Calculated properties

Q: What does HISS give for an O dangling bond (backed by one Si) near the interface of SiO2 on Si(110) (model 2) (3.6 Å into the amorphous SiO2 from interface 2) (remark: one site in one model; shallow levels aren't counted; a metastable neutral radical may be missing)?
A: The stable charge across the gap of Si is -1 e.